Simulation summary

| formula | system | functional | remark | result |
|---|---|---|---|---|
| aminated monoclinic HfO2(001), with 3.8 bridging NH2 and 3.8 bridging OH per nm² | reaction N-H* + HfCl4 → N-HfCl3* + HCl at a full inhibitor layer of butanethiol (bound by BuSH + NH2* → C4H9S* + NH3; 3.8 per nm²), less one molecule per cell,, 1.06 nm² cell | r2SCAN+rVV10 | not checked against measurements; the slab has a lower form | ΔE, separated reactants → separated products -0.14 eV |
| clean (111) surface of copper | reaction AlH3(NMe3) → AlH3* + NMe3* (AlH3(NMe3) = trihydrido(trimethylamine)aluminium) at a full inhibitor layer of aniline (bound by aniline → C6H6N* + ½ H2; 5.4 per nm²), cell footprint 1.48 nm² | rev-vdW-DF2//r2SCAN+rVV10 | not checked against measurements; a surface atom is drawn up, over an unknown barrier; an inhibitor lifts off the surface, over an unknown barrier; from a constrained structure, not a true saddle; includes a rearrangement of the surface; other bonds change too | TS energy relative to separated reactants 1.94 eV; E$_{TS}$ − E$_{IS}$, with the adsorbed state as initial state (IS) 2.25 eV; shift of the transition-state energy by the inhibitor, inhibited less uninhibited surface, each at its best site 2.71 eV |
| amorphous SiO2 with 4.1 OH per nm² | reaction O-H* + Mn(EtCp)2 → O-Mn(EtCp)* + EtCpH (Mn(EtCp)2 = bis(ethylcyclopentadienyl)manganese), 1.45 nm² cell | rev-vdW-DF2//r2SCAN+rVV10 | r2SCAN+rVV10 missed its lab check on barriers; one patch of a glass that a learned potential made; the gas's spin state is unsure; the slab has a lower form | TS energy relative to separated reactants -0.64 eV |
| TiN (100), bare | reaction [C4H9S]* + GaCl3 → Cl* + [C4H9S]GaCl2 at a full inhibitor layer of butanethiol (bound by BuSH → C4H9S* + ½ H2; 5.6 per nm²), lateral cell area 1.78 nm², under 10 Pa of gas | transition-state theory on r2SCAN+rVV10 | not checked against measurements; from a constrained structure, not a true saddle; in the adsorbed product the ligand only bridges to the surface; other bonds change too; the reference layer relaxed to a lower form; the top may be a constrained point on the way into the layer; with estimated vibrations | log10 of the reverse rate constant in s⁻¹ at 250 °C -2.1 |
| clean (0001) surface of ruthenium | reaction imidazole → N2C3H3* + H* (by N-H scission), cell footprint 1.01 nm² | r2SCAN+rVV10 | - | N–H separation at the saddle point for the bond that breaks 1.41 Å; lower bound on the imaginary frequency of the transition state 1300 1/cm |
| W(110)-(2×1)-O (0.5 ML, threefold hollow sites) | reaction C4H9S* → C4H8 + S* + H* at a full inhibitor layer of butanethiol (bound by BuSH → C4H9S* + ½ H2; 5.3 per nm²), cell footprint 1.70 nm² | RPBE//r2SCAN+rVV10 | r2SCAN+rVV10 missed its lab check on layers' densities and losses; a higher saddle may lie on the way | activation barrier 2.04 eV |